First-principles data

Within rev-vdW-DF2, the band of the O-H stretch of weakly hydrogen-bonded OH bonded to Si (the lower in wavenumber of 2 such; one mode per cell) at the reacting site before the step O-H* + Si(nPr)Cl3 → O-Si(nPr)Cl2* + HCl on Q³ α-cristobalite SiO₂(101) surface (4.9 SiOH nm⁻²) (1.6 nm² supercell) (remark: not checked against measurements) is found to have an infrared intensity (per cell, field normal to the surface) of 17 km/mol.